Simulation summary

anti-Ruddlesden-Popper Ca4Sb2O (I4/mmm) was studied in r²SCAN, where its modulus of elasticity in shear equals 37 GPa and its E equals 90 GPa. RhIrBeAl (I4/mmm) was studied in r²SCAN, where its modulus of elasticity in shear equals 130 GPa and its E equals 329 GPa. ArTl2F6 (Fm-3m) was studied in r²SCAN, where its modulus of elasticity in shear equals 30 GPa and its E equals 80 GPa. CaBi2HgO4 (calcium bismuth mercury oxide) (P4/mmm) was studied in r²SCAN+rVV10, where its modulus of elasticity in shear equals 26 GPa and its E equals 66 GPa.